Mg3Zn3GeO8 (space group C2/m) was studied in SOGGA (remark: doubtful: it includes the strain energy of another functional's geometry), where its formation energy per atom equals -2.02 eV per atom.